Computed values

Cs2Hg2Br2I3Cl [Pm]; HSE12 (remark: doubtful: it includes the strain energy of another functional's geometry); energy of mixing from CsHgBrI2 and CsHgBrCl2 in the P21/m structure: 2.755 meV/atom